Simulation summary

Ga4AuPdSc2 (space group Amm2, no. 38) | DFT (r2SCAN) | D(EF) with spin-orbit interaction 0.25 per eV per atom
PdIr2Y4 (space group R-3m, no. 166) | DFT (r2SCAN) | D(EF) with spin-orbit interaction 0.50 per eV per atom
CrHfP (space group P-62m, no. 189) | DFT (r2SCAN) | D(EF) with spin-orbit interaction 0.46 per eV per atom | cohesive energy with SOC 5.20 eV/atom
IrTi3Se8 (space group R-3m, no. 166) | r2SCAN+rVV10 | D(EF) with spin-orbit interaction 0.43 per eV per atom
Hf3Pd (space group Cmcm) | DFT (r2SCAN) | D(EF) with spin-orbit interaction 0.91 per eV per atom
CuPt4PdCo2 (space group P4mm, no. 99) | DFT (r2SCAN) | D(EF) with spin-orbit interaction 0.85 per eV per atom
Sn2AlLa (space group P4/mmm, no. 123) | DFT (r2SCAN) | D(EF) with spin-orbit interaction 0.42 per eV per atom
Sn2Sr2As2P (space group C2/m, no. 12) | r2SCAN+rVV10 | D(EF) with spin-orbit interaction 0.20 per eV per atom
Al7AuCa2 (space group P-4m2, no. 115) | DFT (r2SCAN) | D(EF) with spin-orbit interaction 0.20 per eV per atom
SnGa2Sr5 (space group I4/mcm, no. 140) | DFT (r2SCAN) | D(EF) with spin-orbit interaction 0.53 per eV per atom
Al2AuCu2PtSc2 (space group P-4m2, no. 115) | DFT (r2SCAN) | D(EF) with spin-orbit interaction 0.47 per eV per atom
SnRh2Hf2 (space group P4/mbm, no. 127) | DFT (r2SCAN) | D(EF) with spin-orbit interaction 0.27 per eV per atom
Ir5Ni (space group Cmmm, no. 65) | DFT (r2SCAN) | D(EF) with spin-orbit interaction 1.01 per eV per atom | cohesive energy with SOC 6.05 eV/atom
AlIr5Zr2 (space group Pbam, no. 55) | DFT (r2SCAN) | D(EF) with spin-orbit interaction 0.51 per eV per atom | cohesive energy with SOC 6.75 eV/atom
Co2Sc6Te (space group Immm, no. 71) | DFT (r2SCAN) | D(EF) with spin-orbit interaction 0.68 per eV per atom
Sc2FeSnSi (space group C2/m) | DFT (r2SCAN) | D(EF) with spin-orbit interaction 0.48 per eV per atom
Mn9NbHf2 (space group R-3m, no. 166) | DFT (r2SCAN) | D(EF) with spin-orbit interaction 0.73 per eV per atom | cohesive energy with SOC 3.95 eV/atom
SnPt2Y2 (space group P4/mbm, no. 127) | DFT (r2SCAN) | D(EF) with spin-orbit interaction 0.43 per eV per atom
TaTiB2 (space group Amm2, no. 38) | DFT (r2SCAN) | D(EF) with spin-orbit interaction 0.37 per eV per atom | cohesive energy with SOC 7.05 eV/atom
IrSc5 (space group C2/m, no. 12) | DFT (r2SCAN) | D(EF) with spin-orbit interaction 0.78 per eV per atom | cohesive energy with SOC 4.78 eV/atom
Y2PtAu (space group Fm-3m) | DFT (r2SCAN) | D(EF) with spin-orbit interaction 0.59 per eV per atom
Pt4Rh5 (space group I4/mmm, no. 139) | DFT (r2SCAN) | D(EF) with spin-orbit interaction 1.52 per eV per atom | cohesive energy with SOC 5.23 eV/atom
Fe4HfY (space group F-43m, no. 216) | DFT (r2SCAN) | D(EF) with spin-orbit interaction 0.30 per eV per atom | cohesive energy with SOC 4.84 eV/atom
ZnAu5Ag6 (space group C2/m, no. 12) | DFT (r2SCAN) | D(EF) with spin-orbit interaction 0.28 per eV per atom